DD-r2SCAN gives a Ga–H defect pair (Ga_Si–H_i) in quartz (silicon dioxide) (P3_221) (net spin 1 μB at charge -1 and 0 μB at charge -2, in a metastable form at charge -2) (remark: it has rearranged away from the named sites; one charge is never the lowest (negative U); the pair isn't bound at some charges; such values missed their lab check) a Franck–Condon shift d_FC in charge state -1, from the geometry of charge state -2 of 2.54 eV, a dimensionless Huang–Rhys coupling constant S for the defect relaxing in charge state -1 from its charge -2 geometry of 110, an effective vibrational energy ħΩ of the charge -1 state along the -1/-2 configuration coordinate of 21 meV, a Franck–Condon shift d_FC in charge state -2, from the geometry of charge state -1 of 2.06 eV, a dimensionless Huang–Rhys coupling constant S for the defect relaxing in charge state -2 from its charge -1 geometry of 62 and an effective vibrational energy ħΩ of the charge -2 state along the -1/-2 configuration coordinate of 29 meV.